Simulation summary

At the r2SCAN level, the Mössbauer signal from 99Ru nuclei in Ru2HfAl (P4/mmm) shows an isomer shift against Ru metal (Ru) of -0.29 mm/s, a quadrupole coupling (Ru) of -0.17 mm/s, a field gradient Vzz (Ru) of -2.14 ×10²¹ V/m² and a field gradient's asymmetry (Ru) of 0.00. According to r2SCAN+U+rVV10 shifted to the HSE06 gap, RbCuCrCl6 (C2) has a refractive index at 589 nm (at 34° from c) of 1.73, a refractive index at 589 nm (at 37° from a) of 1.83 and a refractive index at 589 nm (along b) of 1.88. According to r2SCAN, Li3DyY2S6 (C2/m) has an electron mass (along a) of 0.45 m_e, an electron mass (along b) of 0.46 m_e and an electron mass (normal to the ab plane) of 0.56 m_e. According to r2SCAN, Mn2Ni3Pt2 (C2/m) has a resistivity times mean free path along worst axis of 20.9 ×10⁻¹⁶ Ω m². At the r2SCAN+rVV10 level, BaCaSiS4 (P21/m) (remark: elastically unstable) shows an elastic constant (C44) of 21.4 GPa, an elastic constant (C55) of 30.5 GPa, an elastic constant (C66) of -0.1 GPa, an elastic constant (C15) of -18.6 GPa, an elastic constant (C25) of 0.8 GPa and an elastic constant (C35) of 8.3 GPa. According to r2SCAN+rVV10 shifted to the HSE06 gap, BSeF (R3m) has an onset of direct absorption at 1 per μm of 5.10 eV, a calculated onset above band gap of 1.04 eV, an onset of direct absorption at 10 per μm of 5.13 eV, a direct absorption at 589 nm of 0.00 per μm and an efficiency of an ideal solar cell 0.5 μm thick by direct absorption of 0.0 %. At the r2SCAN level, Y3AuAl3Ge2 (P-62m) shows a nearest neighbours (Au–Al) of 2.69 Å, a nearest neighbours (Al–Ge) of 2.76 Å and a nearest neighbours (Y–Au) of 2.92 Å. According to r2SCAN, Gd3ZrO (Pm-3m) has an absorption of a small sphere in water (400 to 700 nm) of 20 μm²/μm³ and an absorption of a small sphere in water (700 to 1350 nm) of 5.4 μm²/μm³. At the r2SCAN+U level, Ca3Co(SeO3)4 (I41/a) shows a formation energy of -1.9 eV/atom. According to r2SCAN, BaRhP (Cmce) has a reflectance (450 nm) of 36 %, a reflectance (550 nm) of 38 %, a reflectance (633 nm) of 47 % and a reflectance (650 nm) of 50 %. In experiments on Fe3Se4 (C2/m), the ordered moment is 2.27 μB (monoclinic, pseudo NiAs type, powder, for Fe, 4.2 K, Fe(2) site, 4(i), neutron diffraction). According to r2SCAN, Fe3Se4 (C2/m) has a largest spin moment within a sphere of 3.27 μB. According to r2SCAN, Na2CaGe6O14 (C2) has a mean electron effective mass of 0.40 m_e. At the r2SCAN level, Mg13In16 (I-43m) shows a formation energy of -0.1 eV/atom. According to r2SCAN, Zn2Ti3O8 (C2/m) has an elastic constant (C11) of 207 GPa, an elastic constant (C12) of 113 GPa, an elastic constant (C13) of 115 GPa, an elastic constant (C22) of 340 GPa, an elastic constant (C23) of 110 GPa and an elastic constant (C33) of 258 GPa. According to r2SCAN+rVV10, Sr2SnS4 (Ama2) has an elastic constant (C11) of 61.9 GPa, an elastic constant (C12) of 24.1 GPa, an elastic constant (C13) of 31.8 GPa, an elastic constant (C22) of 51.8 GPa, an elastic constant (C23) of 17.3 GPa and an elastic constant (C33) of 89.2 GPa. According to HSE06, LiAgP2S6 (C2/c) has a calculated least direct gap of 2.87 eV and a calculated band gap with spin-orbit coupling of 2.70 eV. According to r2SCAN, HoAu4 (I4/m) has a colour CIELAB (L*) of 81, a colour CIELAB (a*) of -2, a colour CIELAB (b*) of 3 and a colour CIELAB (C*) of 4. According to r2SCAN+rVV10, Cs3Pm3PuS8 (R-3m) has a hole mass (in the ab plane) of 1.1 m_e and a hole mass (along c) of 18 m_e. At the r2SCAN level, Ni15CuAl4 (P4/mmm) shows a states at the Fermi level per eV per atom of its element (Ni 3d) of 0.64, a states at the Fermi level per eV per atom of its element (Cu 3d) of 0.35 and a states at the Fermi level per eV per atom of its element (Al 3p) of 0.14. According to r2SCAN, Ca3LaNi8 (R3m) has a nearest neighbours (Ni–Ni) of 2.51 Å, a nearest neighbours (Ca–Ni) of 2.90 Å and a nearest neighbours (La–Ni) of 2.97 Å. According to r2SCAN, CaCu6Au6 (Immm) has a field gradient Vzz (Ca) of 0.52 ×10²¹ V/m², a field gradient's asymmetry (Ca) of 0.28, a quadrupole coupling size (Ca) of 0.517 MHz and a highest NQR line (Ca) of 0.110 MHz. At the r2SCAN level, La4Sn2N (I4/mmm) shows a mean Bader basin volume (La) of 25.1 Å³, a mean Bader basin volume (Sn) of 48.2 Å³ and a mean Bader basin volume (N) of 15.6 Å³. According to r2SCAN+rVV10, perovskite BaZrS3 (Pnma) has a quadrupole coupling size (Zr) of 2.76 MHz and a highest NQR line (Zr) of 0.807 MHz. According to r2SCAN+U, Ca2Cu(Te2O4F2)(TeO3)2 (P-1) has a mean spins with what they induce (Cu) of 1 μB.